DFT results

GdHPo (P-6m2) was studied in DFT (r2SCAN), where its electric field gradient Vzz at Gd equals 4.81 ×10²¹ V/m², its asymmetry parameter of the electric field gradient at Gd equals 0.00, its absolute value of the nuclear quadrupole coupling constant of gadolinium equals 148 MHz, its frequency of the uppermost Gd NQR line equals 73.8 MHz, its electric field gradient Vzz at H equals -0.33 ×10²¹ V/m² and its asymmetry parameter of the electric field gradient at H equals 0.00.
AlZnV2 (P4/mmm) was studied in r2SCAN+SOC, where its anisotropy constant K equals 0.31 MJ/m³ and its magnetic anisotropy energy (MAE) equals 0.055 meV per magnetic atom.
Within r2SCAN+rVV10, Rb2LiPS4 (P-1) is found to have an electron effective mass mn* (density of states) of 4.0 m_0, an effective density of states at the conduction band edge at room temperature of 2e+20 per cm³, an energy of the next conduction band above the lowest one of 0.01 eV, a hole eff. mass of 3.7 m_0, a hole density-of-states effective mass of 6.1 m_0 and a valence band effective density of states Nv at room temperature of 3.8e+20 per cm³.
Within DFT (r2SCAN), Zn2Rh4TiMg (P4/mmm) (remark: metallic, and in good metals electrons carry most of the heat) is found to have a carrier thermal conductivity at room temperature according to the Wiedemann–Franz law of 80 W/m-K, a Pugh's ratio B/G of 2.23, a compressional wave velocity of 5.62 km/s, a transverse speed of sound of 2.97 km/s, a Debye velocity of 3.32 km/s, a Debye temperature of 412 K and a glass limit of κ_lat of 1.1 W/m-K.